formula, case, theory, remark, vertical charge transition level above the VBM of amorphous ZrO2 (charge -2 → -1) [eV], relaxation energy after the vertical transition from charge -2 to -1 [eV], mass-weighted displacement ΔQ between charge states -1 and -2 [amu^½ Å]
interstitial-type H defect near the boundary of non-crystalline ZrO2 on non-crystalline Al2O3, "d = 4.2 Å from interface 2 into a-ZrO2, bonding: 1 O (q = +1), 2 Zr (q = -2)", hybrid DFT (HSE06), one site in one model; the glass itself may hold the carrier; this method missed its lab check; includes rebonding, 3.75, 1.08, 4.7